First-principles data

formula; symmetry; case; theory; remark; E_f [eV atom⁻¹]; lab value
Ir4GeSi; P-6m2, hexagonal; -; MACE-MPA-0 (machine-learned potential); -; -0.14; -
NaH2PO3Te; Cm; -; MACE-MPA-0 (machine-learned potential); doubtful: it relaxed to a cell whose proportions differ from the given one's by over 8%; -1.44; -
VMoS2Se2; P-6m2, hexagonal; -; PBE+D3(BJ); -; -0.84; -
Zn3Se2S; Imm2, orthorhombic; -; DFT (PBE); -; -0.73; -
WMoS4; Pmn2_1, orthorhombic; -; PBE+D3(BJ); -; -0.79; -
ZrNbC2; P4/mmm, tetragonal; -; DFT (PBEsol); -; -0.79; -
CuGe2TiO5; P3m1, trigonal; -; rev-vdW-DF2; -; -1.56; -
cadmium selenide; P6_3/mmc, hexagonal; -; DFT-LDA; -; -0.38; CdSe (wurtzite, P63mc): formation enthalpy = -34.6 kcal/mol (298 K)
Ga5AlAsSb5; Pmm2; -; DFT-LDA; -; -0.18; -
Zr2Ru2AsP; P-6, hexagonal; -; MACE-MPA-0 (machine-learned potential); -; -0.98; -
Ba2BiTaO6; Pmm2, orthorhombic; -; MACE-MPA-0 (machine-learned potential); doubtful: it includes the strain energy of another functional's geometry; -2.60; -
Cd2In2O5; P63/mmc; -; DFT (PBE); -; -1.28; -
B5P3Sb2; R3m, rhombohedral; -; r2SCAN meta-GGA; -; 0.00; -
In3Al2GaP3As3; Cm, monoclinic; -; DFT (PBEsol); -; -0.31; -
Cr2SeTe; P4mm, tetragonal; -; rev-vdW-DF2; -; -0.11; -
K2EuNb2O7; I4/mmm, tetragonal; -; PBE+U; -; -2.96; -
GaHfAs2F; P-6m2, hexagonal; -; r2SCAN+rVV10; -; -1.03; -
chromium(III) iodide; -; freestanding sheet; DFT (PBE); doubtful: it includes the strain energy of another functional's geometry; -0.58; -
SnWS3Se; P3m1, trigonal; -; rVV10; -; -0.38; -
Cs4ClBr3; Cmmm; -; PET-MAD-S 1.6 (machine-learned potential); -; -2.17; -
SnGe3Se4; Pm, monoclinic; -; rVV10; doubtful: it includes the strain energy of another functional's geometry; -0.30; -
SnSi5; P3m1; -; PBE+rVV10L; -; 0.11; -
B4N3As; Pmm2, orthorhombic; -; r2SCAN meta-GGA; doubtful: it includes the strain energy of another functional's geometry; -0.29; -
Sn6C5Ge; Pmm2; -; PET-OMAD-S (machine-learned potential); -; 0.72; -
Co3Pd2BiAs; Fd-3m, cubic; -; DFT (PBE); -; 0.11; -
Cd2GeSiN4; Pc, monoclinic; -; SevenNet-0 (machine-learned potential); -; -0.29; -
W2SSe3; P3m1, trigonal; -; PBE+D3(BJ); -; -0.66; -
InGaS3; R32, rhombohedral; -; DFT (PBEsol); -; -0.55; -
orthorhombic magnesium silicon nitride; Pna2_1, orthorhombic; -; PET-OMat-S+D3(BJ) (machine-learned potential); -; -1.36; -
In2GaSb2P; Cm; -; TPSS; doubtful: it includes the strain energy of another functional's geometry; -0.12; -
TiMoN2; R-3m, rhombohedral; -; r2SCAN meta-GGA; -; -1.09; -
YTaSe2Te2; P-6m2, hexagonal; -; vdW-DF; doubtful: it includes the strain energy of another functional's geometry; -0.73; -